B3LYP-D4/C-PCM with no outer waters gives the neutral complex [RuO₂(H₂PO₄)(OH)(H₂O)] in water (trigonal bipyramidal, singlet, ligand bound by 1 phosphoryl O, protonated at phosphoryl O ×2; ligand, in any protonation state: phosphate) (remark: a closed shell was kept, though an open one is lower) a bond length Ru–O(phosphoryl) of 2.000 Å, a Ru–O_oxo distance of 1.681 Å, a r(Ru-OH) of 1.875 Å and a d(Ru–OH2) of 2.132 Å.